Computed values

| Compound | Space group | System | Method | Result |
|---|---|---|---|---|
| monoclinic CoIrCl6 | No. 5 | nanosheet, 1-layer | rev-vdW-DF2 | electron affinity 5.4 eV |
| rhombohedral ordered Ga0.5Al0.5As | No. 160 | - | DFT-HSE06 | computed smallest direct gap 1.901 eV |
| orthorhombic Si3C (110) | No. 44 | 12.9 Å thin film | DFT (LDA) | work function 4.6 eV |
| orthorhombic HfSiO4 (hafnium silicate) | No. 65 | (010) surface, 6.6 Å thin film | rSCAN | ionization energy 7.7 eV |